First-principles data

La2Ti2SiO9 (C2/m), vacancy on the Ti sublattice (V(Ti)), 4g (0, 0.24, 0), in the defect's most favourable growth limit
functional: r2SCAN with HSE06 band edges
formation energy ΔE_f with the Fermi level at the center of the bandgap: 3.81 eV